Simulation summary

According to DFT (PBEsol), PtRuV2 [Pmmm] (2 + 2 superlattice) has a density of states within about 0.4 eV of the Fermi energy of 1.114 states/eV per atom.
According to N12, elemental ruthenium (Ru) has a density of states within about 0.4 eV of the Fermi energy of 0.857 states/eV per atom.
According to BLYP, AgCo3NbTa [R3m] has a density of states within about 0.4 eV of the Fermi energy of 1.469 states/eV per atom.
According to DFT-LDA, B4HfZr [P6/mmm] (2 + 2 superlattice) has a density of states within about 0.4 eV of the Fermi energy of 0.098 states/eV per atom.
At the HSE12s+SOC level, LaIr2AsSi [I4mm] shows a density of states within about 0.4 eV of the Fermi energy of 0.294 states/eV per atom.
According to r²SCAN+rVV10, ReTe2 [P63/mmc] has a density of states within about 0.4 eV of the Fermi energy of 0.677 states/eV per atom.
At the r²SCAN-L level, C2Ge6PbSi [Imm2] (1 + 1 superlattice) (remark: doubtful) shows a density of states within about 0.4 eV of the Fermi energy of 0.246 states/eV per atom.
According to DFT (PBEsol), CoGe2NiZr2 [Pmc2_1] (1 + 1 superlattice) has a density of states within about 0.4 eV of the Fermi energy of 0.683 states/eV per atom, a GH of 90.01 GPa, a Young's modulus E in the Hill approximation of 229.6 GPa, a max. Γ phonon freq. (computed cell) of 288.5 cm^-1, a Poisson's ratio (Voigt–Reuss–Hill average) of 0.276 and a vL (polycrystal) of 5.971 km s⁻¹.
At the HSE06 hybrid DFT level, Al4CuIr [Pmmn] (2 + 2 superlattice) shows a density of states within about 0.4 eV of the Fermi energy of 0.327 states/eV per atom.
At the SCAN level, Nb5Pd [P4/mmm] shows a density of states within about 0.4 eV of the Fermi energy of 0.992 states/eV per atom.
At the SCAN level, Al2InSb4Sc [P3m1] (1 + 1 superlattice) shows a density of states within about 0.4 eV of the Fermi energy of 0.307 states/eV per atom.
At the r2SCAN meta-GGA level, MoNi6W [P4/mmm] (1 + 1 superlattice) shows a density of states within about 0.4 eV of the Fermi energy of 1.472 states/eV per atom.
At the N12 level, Nb2Co2In [P4/mbm] shows a density of states within about 0.4 eV of the Fermi energy of 0.727 states/eV per atom.
According to OFR2, CoNiPd4 [P4/nmm] has a density of states within about 0.4 eV of the Fermi energy of 1.098 states/eV per atom, a spin polarization near EF of -58.78 % and a maximum spin magnetic moment on a single atom of 2.058 μB.
According to HSE06 hybrid DFT, tantalum disilicide (TaSi2) [Pnma] has a density of states within about 0.4 eV of the Fermi energy of 0.282 states/eV per atom.
According to DFT (PBEsol), CuNiYZn [R3m] has a density of states within about 0.4 eV of the Fermi energy of 0.566 states/eV per atom.